Calculated properties

PBEsol0 gives Al3AsP2 (P3m1) a theoretical Eg^dir of 3.932 eV.

LDA gives InLi4O6V (Cm) a theoretical Eg^dir of 2.558 eV.

GGA-PBE predicts that Cd2Te3Zn (I-4m2) (at 2 GPa) has a theoretical Eg^dir of 0.994 eV.

r2SCAN+D3(BJ) gives AlIn2N3 (Cmc2_1) a theoretical Eg^dir of 1.089 eV.